DFT results

- Ba1 Cu1 K2 N6 O12 in Fmmm, #69, neutral Ba antisite on the K site (Ba_K), 44-atom supercell: r²SCAN+D3(BJ) total magnetic moment per cell 1 μB, largest on-site spin moment 0.319 μB
- Ba1 Cl2 O8 in Fddd, #70, F at the O position (F_O) (2-fold site), substitution level 1/32: r2SCAN total magnetic moment per cell 1 μB, largest on-site spin moment 0.314 μB
- Mo1 Se1 Te1 in P3̄m1, #164, neutral Se vacancy defect (Vac_Se) (site 2 of 2), 36-atom supercell: r²SCAN+rVV10 (remark: doubtful) total magnetic moment per cell 0.124 μB, largest on-site spin moment 0.027 μB
- hafnium vanadium oxide HfVO₄ in C2/m, #12, P at the O position (P_O) (site 1 of 4), substitution level 1/24: r2SCAN total magnetic moment per cell 5 μB, largest on-site spin moment 0.803 μB
- barium strontium chromium fluoride BaSr₂CrF₈ in P1̄, #2, neutral Sr vacancy defect (Vac_Sr), 36-atom supercell: r2SCAN total magnetic moment per cell 10 μB, largest on-site spin moment 3.242 μB
- N3 P1 Zn2 in Cmc2₁, #36, Ni at the P position (Ni_P), 25% Ni-doped: PBEsol total magnetic moment per cell 1 μB, largest on-site spin moment 0.507 μB
- wurtzite zinc sulfide, Re at the Zn position (Re_Zn), substitution level 1/24: SOGGA total magnetic moment per cell 0.997 μB, largest on-site spin moment 0.532 μB
- NiSe2O5 in C2/c, neutral O vacancy (site 1 of 3), 32-atom cell: PBEsol+U total magnetic moment per cell 0.000 μB, largest on-site spin moment 1.783 μB
- SrSiO3 in Pm-3m, H substituting for O, 1 in 24: MS1 total magnetic moment per cell 1 μB, largest on-site spin moment 0.256 μB
- KAgF6 in R-3m, Hg substituting for Ag, 1 in 4: LDA total magnetic moment per cell 1 μB, largest on-site spin moment 0.243 μB
- Hf2 S4 Se2 Sn1 in P3m1, #156, P at the S position (P_S) (site 4 of 4), substitution level 1/16: r²SCAN+D3(BJ) (remark: doubtful: the moment doesn't fit the electron count, so bands are partly filled on this k-mesh) total magnetic moment per cell 0.750 μB, largest on-site spin moment 0.237 μB
- titanium dioxide-II, Co at the Ti position (Co_Ti), 6.25% Co-doped: LDA total magnetic moment per cell 5 μB, largest on-site spin moment 3.002 μB
- K2PtCl6-type K₂RuBr₆, neutral Ru vacancy defect (Vac_Ru), 36-atom supercell: HSE06 total magnetic moment per cell 10 μB, largest on-site spin moment 1.684 μB
- double perovskite Pb₂CoTeO₆ in C2/m, #12, neutral Pb vacancy defect (Vac_Pb), 30-atom supercell: PBEsol total magnetic moment per cell 11 μB, largest on-site spin moment 2.643 μB
- Cd2GeAs4 in Pnma, Mn substituting for Ge, 1 in 4: r2SCAN (remark: doubtful: the moment doesn't fit the electron count, so bands are partly filled on this k-mesh) total magnetic moment per cell 3.545 μB, largest on-site spin moment 3.845 μB
- scandium gallium aluminum nitride ScGa₂Al₃N₆ in P3m1, #156, S at the N position (S_N) (site 4 of 6), substitution level 1/18: PBEsol (remark: doubtful: the moment doesn't fit the electron count, so bands are partly filled on this k-mesh) total magnetic moment per cell 0.886 μB, largest on-site spin moment 0.083 μB
- BaPdCl4 in Pbcn, Sb substituting for Pd, 1 in 4: PBEsol total magnetic moment per cell 1 μB, largest on-site spin moment 0.575 μB
- zinc aluminate spinel in Fd3̄m, #227, Ir at the Zn position (Ir_Zn), substitution level 1/8: r2SCAN total magnetic moment per cell 3 μB
- scandium chromium sulfide ScCrS₃ in R3̄, #148, neutral Sc vacancy defect (Vac_Sc), 30-atom supercell: r²SCAN+rVV10 total magnetic moment per cell 15 μB, largest on-site spin moment 2.858 μB
- K2NiF4-type dicalcium silicate in I4/mmm, #139, Bi at the Ca position (Bi_Ca), substitution level 1/18: r²SCAN+D3(BJ) total magnetic moment per cell 1 μB, largest on-site spin moment 0.170 μB
- B1 Ga1 P1 Sb1 in P3m1, #156, neutral Sb vacancy defect (Vac_Sb), 36-atom supercell: r2SCAN total magnetic moment per cell 1 μB, largest on-site spin moment 0.151 μB
- barium hafnium vanadium oxide BaHfV₂O₈ in P3̄m1, #164, N at the O position (N_O) (3-fold site), 4.17% N-doped: r2SCAN total magnetic moment per cell 1 μB, largest on-site spin moment 0.616 μB
- zinc chromium aluminum sulfide ZnCrAlS₄ in Imma, #74, Ga at the Al position (Ga_Al), substitution level 1/4: r²SCAN+rVV10 total magnetic moment per cell 12 μB, largest on-site spin moment 2.856 μB
- strontium calcium oxide Sr₄CaO₅ in I4/m, #87, Cu at the Ca position (Cu_Ca), substitution level 1/4: TM total magnetic moment per cell 1 μB, largest on-site spin moment 0.555 μB